Crystal  Symmetry  Functional  Volume [Å³ per atom]
C7H7NO2S  P21/c  r²SCAN+rVV10  9.9
Ni6Zn5Si  Immm  r²SCAN  11.4
K5BaNbP4  Cc  r²SCAN+rVV10  31.9
Sc4TiIn5  P4/mmm  r²SCAN  21.6
CuPdP2O7  C2  r²SCAN  12.0
La8As3TeSe4  R-3m  r²SCAN+rVV10  29.3
Cs3Ag2UBr9  P-3m1  r²SCAN+U  36.6
TiCrAs2  P-3m1  r²SCAN  17.1
WMn2B  Cmcm  r²SCAN  10.8
K2RhO2F  P-3m1  r²SCAN  13.9
PbTi4(PO4)6  R-3  r²SCAN  13.1
Rb3YAc2S6  C2/m  r²SCAN+rVV10  30.6
SrCu2CdF8  I-4  r²SCAN  13.3
Cs2Np2ZrSe6  C2/m  r²SCAN+rVV10  34.3
BaFeCl4  I4122  r²SCAN+U+rVV10  32.0
Y2Co2Al  Cmmm  r²SCAN  19.9